First-principles data

Compound, System, Theory, Remark, E_f at the electrode's E_F (F₂ molecule reference) [eV]
"interstitial fluorine in a monoclinic HfO₂(010) stack between TiN(001) electrodes, enriched by 7.5 O per nm²", "at a distance of 10.8 Å from the surface atomic plane of the electrode at interface 2, within monoclinic HfO₂, areal concentration 9.4×10¹³ cm⁻²", LAK, one site in one model; only one void was searched; not checked against measurements, -2.08